Calculated properties

At the PBEsol level, a sheet of In8Te2Se5S (uniaxial strain ε_yy = -3%, y in-plane and ⊥ shortest lattice vector) shows a calculated band gap of 1.68 eV.

When GaN (P63mc) is measured, the band gap is 3.45 eV (hexagonal). At the PBEsol level, wurtzite gallium(III) nitride (P6_3mc) shows a calculated band gap of 1.90 eV.

According to PBEsol, HfSiC2 (P3m1) (+2.25% shear strain between [1-100] and [0001]) has a calculated band gap of 1.00 eV.

At the PBEsol level, monoclinic ordered Zr0.5Hf0.5O2 (P2_1/m) shows a calculated band gap of 4.42 eV.